{"compound": "one Sb atom on free-standing graphene with a trivacancy", "system": "at its adsorption site", "method": "r²SCAN+rVV10", "Bader charge of Sb [e]": 1.21, "shortest Sb-C distance [Å]": 2.09}
{"compound": "one Sb atom on a substrate-free InSe single layer with an isolated Se vacancy in the uppermost Se plane", "system": "adsorbed from below", "method": "r²SCAN+rVV10", "Bader charge of Sb [e]": 0.27, "Hirshfeld moment of Sb [μB]": 0.77, "net spin moment [μB]": 1, "shortest Sb-Se distance [Å]": 2.56, "shortest Sb-In distance [Å]": 2.79}
{"compound": "AlN", "space_group": "P6_3mc", "system": "antimony on a nitrogen site at an I2-type (0001) stacking fault, q = 0", "method": "r2SCAN", "Bader charge of Sb (on the site nearest the fault plane) [e]": -2.17, "distance from Sb to its nearest atom (on the site nearest the fault plane) [Å]": 2.355, "Bader charge of Sb (far from the fault) [e]": -2.20, "distance from Sb to its nearest atom (far from the fault) [Å]": 2.357, "relaxation volume (far from the fault) [Å³]": 24.5}
{"compound": "Sb atom inserted into amorphous Si3N4", "system": "charge state -1, ground-state site in each structural model, averaged over models", "method": "r2SCAN", "remark": "a learned potential made the glass; the guest binds to a flaw of the glass in some cells", "Bader charge of Sb [e]": 0.45, "net spin moment [μB]": 0}